CaIrSn3 (I4mm, tetragonal), (1 0 0) slab, 9.5 Å thick
functional: HSE06 hybrid DFT
WF: 4.04 eV

ScTi4Ir5 (P4/mmm), (110) surface, 6.2 Å film
functional: HSE06 hybrid DFT
WF: 4.42 eV

Sc2SbSe (Pnma), (100) surface, 6.8 Å film
functional: HSE06 hybrid DFT
WF: 4.21 eV

Ti2MoAl3, (100) film, about 8 Å thick (on the ordered crystal's own axes)
functional: TM
WF: 4.22 eV

MoCo2Al (Fm-3m), (110) surface, 8.2 Å film
functional: HSE06 hybrid DFT
remark: doubtful
WF: 4.97 eV

YRuRhSn (F-43m, cubic), (1 1 0) slab, 4.6 Å thick
functional: r2SCAN meta-GGA
WF: 3.61 eV

Pd7InGe2 (I4/mmm, tetragonal), (1 0 0) slab, 8.0 Å thick
functional: r2SCAN meta-GGA
WF: 4.57 eV

MoPAs (C2/m, monoclinic), (1 1 0) slab, 5.9 Å thick
functional: r2SCAN+SOC
WF: 4.83 eV

NbW2AlN4 (P3m1, trigonal), (11-20) slab, 7.5 Å thick
functional: r2SCAN+SOC
WF: 3.64 eV

MgCoGa2, thin film exposing the (010) face, thickness t ≈ 7 Å (ordered-cell indices), Sn substitution at the outermost Ga sites
functional: TM
WF: 4.59 eV

Ba4CaZn (P4/mmm, tetragonal), (1 0 1) slab, 8.0 Å thick
functional: r2SCAN meta-GGA
WF: 2.37 eV

Hf2Mo2C3 (C2/m, monoclinic), (0 0 1) slab, 15.6 Å thick
functional: r2SCAN meta-GGA
WF: 3.96 eV